Computed values

formula & case & method & remark & number of free electrons per dopant \\
\hline
BP (F-43m) with Si on 1.56% of the B sites (6.7×10²⁰ cm⁻³) & periodic array of neutral dopants, at the undoped r2SCAN lattice, no spin-orbit coupling & TASK on r2SCAN geometries & not checked against measurements & 1 \\
MgZnO2 (Pmc21) with In on 12.5% of the Mg sites (2.6×10²¹ cm⁻³) & ordered alloy, periodic array of neutral dopants, at the undoped r2SCAN lattice, no spin-orbit coupling & r²SCAN & not checked against measurements & 1 \\
R-3c α-Ga2O3 with 1.56% Hf_Ga (Hf concentration 6.5×10²⁰ cm⁻³) & periodic array of neutral dopants, at the undoped r2SCAN lattice, no spin-orbit coupling & LAK on r2SCAN geometries & not checked against measurements & 1 \\
anatase TiO2 (I41/amd) with Ta on 6.25% of the Ti sites (1.8×10²¹ cm⁻³) & periodic array of neutral dopants, at the undoped r2SCAN lattice, no spin-orbit coupling & LAK on r2SCAN geometries & not checked against measurements & 1 \\
GaSb (F-43m) with S on 1.56% of the Sb sites (2.7×10²⁰ cm⁻³) & periodic array of neutral dopants, at the undoped r2SCAN+rVV10 lattice, no spin-orbit coupling & TASK on r2SCAN geometries & not checked against measurements & 1 \\
bulk GaP (F-43m) in which 3.12% of the gallium sites are occupied by tin (impurity density 7.7×10²⁰ cm⁻³) & periodic array of neutral dopants, at the undoped r2SCAN lattice, no spin-orbit coupling & TASK on r2SCAN geometries & not checked against measurements & 1 \\
InAlP2 (P-4m2) containing 1.4×10²¹ Si atoms/cm³ in place of 12.5% of the Al atoms & ordered alloy, periodic array of neutral dopants, at the undoped r2SCAN lattice, no spin-orbit coupling & TASK on r2SCAN geometries & not checked against measurements & 1 \\
R-3c α-Ga2O3 with 1.56% Ge_Ga (Ge concentration 6.5×10²⁰ cm⁻³) & periodic array of neutral dopants, at the undoped r2SCAN lattice, no spin-orbit coupling & TASK on r2SCAN geometries & not checked against measurements & 1 \\
cubic SrTiO3 (Pm-3m) containing 1.0×10²¹ cm⁻³ substitutional Cl on O sites (2.08% site fraction) & periodic array of neutral dopants, at the undoped r2SCAN lattice, no spin-orbit coupling & r²SCAN & not checked against measurements; forms that distort the whole host were lower & 1 \\
GaP (F-43m) with Si on 3.12% of the Ga sites (7.7×10²⁰ cm⁻³) & periodic array of neutral dopants, at the undoped r2SCAN lattice, no spin-orbit coupling & TASK on r2SCAN geometries & not checked against measurements & 1 \\
ZnTe (F-43m) with Al on 1.56% of the Zn sites (2.8×10²⁰ cm⁻³) & periodic array of neutral dopants, at the undoped r2SCAN+rVV10 lattice, no spin-orbit coupling & TASK on r2SCAN geometries & not checked against measurements & 1 \\